{"compound": "ZnSe2C2O6F6", "space_group": "R-3", "method": "r2SCAN+D3(BJ)", "mean electron mass [electron masses]": 0.96}
{"compound": "orthorhombic Al2GaScN4", "space_group": "Cmmm, No. 65", "method": "DFT-r2SCAN", "mean electron mass [electron masses]": 0.56}
{"compound": "K2BaCdBiSb", "space_group": "I212121", "method": "DFT-r2SCAN", "mean electron mass [electron masses]": 0.10}
{"compound": "NaAgPbSnCl6", "space_group": "R3", "method": "DFT (LDA)", "mean electron mass [electron masses]": 1.01}
{"compound": "monoclinic Hg2PbS3", "space_group": "Cc, No. 9", "method": "DFT-r2SCAN", "mean electron mass [electron masses]": 0.33}
{"compound": "rhombohedral ZrAl2CaO6", "space_group": "R3, No. 146", "method": "DFT-r2SCAN", "remark": "doubtful", "mean electron mass [electron masses]": 2.26}
{"compound": "monoclinic CdSrBaB2O6", "space_group": "Cm, No. 8", "method": "vdW-DF-C09", "mean electron mass [electron masses]": 0.45}
{"compound": "orthorhombic Mg2PAs3", "space_group": "Cmc2_1, No. 36", "method": "DFT-r2SCAN", "mean electron mass [electron masses]": 0.48}
{"compound": "monoclinic AlGaB2N4", "space_group": "Pm, No. 6", "method": "DFT (LDA)", "mean electron mass [electron masses]": 0.81}
{"compound": "monoclinic V3NbO10", "space_group": "Pm, No. 6", "method": "OFR2", "mean electron mass [electron masses]": 2.70}
{"compound": "Cd5MgS4TeSe", "space_group": "Pm", "method": "r2SCAN+D3(BJ)-ATM", "mean electron mass [electron masses]": 0.15}
{"compound": "tetragonal MgKRbCl4", "space_group": "I4mm, No. 107", "method": "DFT-PBEsol", "mean electron mass [electron masses]": 0.40}
{"compound": "monoclinic lanthanum orthoantimonate", "space_group": "C2/c, No. 15", "method": "DFT (LDA)", "mean electron mass [electron masses]": 0.43}
{"compound": "trigonal RhCaO6Cl", "space_group": "P312, No. 149", "method": "DFT-PBEsol", "remark": "doubtful: two programs disagree under PBEsol", "mean electron mass [electron masses]": 2.86}
{"compound": "tetragonal CsNaSeO4", "space_group": "I-4, No. 82", "method": "DFT-r2SCAN", "mean electron mass [electron masses]": 0.61}
{"compound": "rhombohedral TlRbSe", "space_group": "R3m, No. 160", "method": "vdW-DF-C09", "mean electron mass [electron masses]": 0.68}